[DFT-r2SCAN] Ag2GeTeO6 (R3): net spin moment = 0.00 μ_B/atom
[DFT-r2SCAN] HfNb2Re intermetallic (Immm), (010) slab: work function φ = 4.55 eV
[DFT-PBEsol] yttrium zirconium antimonide (YZrSb) (I4/mmm): formation energy per atom = -0.90 eV atom⁻¹
[DFT-r2SCAN] strontium calcium zinc arsenide (SrCaZn2As3) (C2/m), (10-1) slab: E_surf = 0.60 J/m^2
[r2SCAN+U] Rh2O3(II)-type Fe2O3 (Pbcn): free energy of adsorption ΔG_ads of OH = 1.41 eV, oxygen evolution overpotential η = 1.09 V, Gibbs free energy change for converting adsorbed OH to adsorbed O = 2.32 eV, abs(ΔG_O* − ΔG_OH* − 1.6 eV) = 0.72 eV
[DFT-r2SCAN] Ca6PtAg5 intermetallic (Cmmm): K0 = 44 GPa
[r2SCAN+rVV10] Zn5Te4S (Imm2): volume = 26.2 Å^3/atom
[DFT-r2SCAN] magnesium indium sulfide (MgIn2S4) (Imma): formation energy per atom = -1.05 eV atom⁻¹